DFT results

When Hf3MoAl2N2 (P3m1, no. 156) is calculated with WC (remark: doubtful: it includes the strain energy of another functional's geometry), the E_form is -0.94 eV atom⁻¹.

We ran PET-OMAD-S (machine-learned potential) on Ta2RuPt (I4/mmm, no. 139) and found that its E_form is -0.47 eV atom⁻¹.

When Ga2AlP2Sb (Cm, no. 8) is calculated with vdW-DF, the E_form is -0.41 eV atom⁻¹.

When SrCd2Si2 (P-3m1, no. 164) is calculated with PET-OMAD-S (machine-learned potential), the E_form is -0.03 eV atom⁻¹.

When NaAg2 (Fd-3m, no. 227) is calculated with r²SCAN (remark: doubtful: it includes the strain energy of another functional's geometry), the E_form is -0.08 eV atom⁻¹.

When ordered Cd0.25Hg0.75S (P-43m, no. 215) is calculated with LDA, the E_form is -0.34 eV atom⁻¹.

We ran GGA-PBEsol on HfNb2N3 (I4/mmm) and found that its E_form is -1.42 eV atom⁻¹.

We ran GGA-PBE on TaRuAl2 (I-4m2) and found that its E_form is -0.34 eV atom⁻¹.

We ran LDA on MgCd2Te3 (P3m1, no. 156) and found that its E_form is -0.52 eV atom⁻¹.

When Ca4S3O (Pm-3m, no. 221) is calculated with GGA-PBE, the E_form is -2.20 eV atom⁻¹.

We ran LDA on GaBP2 (P3m1, no. 156) and found that its E_form is -0.17 eV atom⁻¹.

We ran PBE+rVV10L on SrGa2 (P6/mmm, no. 191) and found that its E_form is -0.50 eV atom⁻¹.

When Nb2W2CN (P4mm) is calculated with r²SCAN, the E_form is -0.62 eV atom⁻¹.

We ran GGA-PBEsol on TaZrC2 (I41/amd) and found that its E_form is -0.84 eV atom⁻¹.

We ran LDA on ordered Hf0.75Zr0.25C (Pm-3m, no. 221) (remark: doubtful: it includes the strain energy of another functional's geometry) and found that its E_form is -1.04 eV atom⁻¹.

When IrPdSi2 (P4/mmm, no. 123) is calculated with PET-OMat-S (machine-learned potential), the E_form is -0.26 eV atom⁻¹.

We ran PET-OMAD-S (machine-learned potential) on TaW2Ti (Pmmm, no. 47) and found that its E_form is -0.02 eV atom⁻¹.

When A15 Ti3Hg (Pm-3n) is calculated with GGA-PBE, the E_form is -0.11 eV atom⁻¹.

We ran GGA-PBEsol on WSi (Pm-3m, no. 221) and found that its E_form is 0.05 eV atom⁻¹.

We ran MACE-MPA-0 (machine-learned potential) on Nb2HfCN2 (I4/mmm, no. 139) and found that its E_form is -1.01 eV atom⁻¹.

We ran GGA-PBEsol on Mg3In2 (R-3m, no. 166) and found that its E_form is -0.03 eV atom⁻¹.

We ran r²SCAN on In2AlPAs2 (I-4m2, no. 119) and found that its E_form is -0.45 eV atom⁻¹.

We ran PET-OMAD-S (machine-learned potential) on YAuPb (F-43m) and found that its E_form is -0.73 eV atom⁻¹.

We ran GGA-PBEsol on Al3SbAs2 (I-4m2, no. 119) and found that its E_form is -0.30 eV atom⁻¹.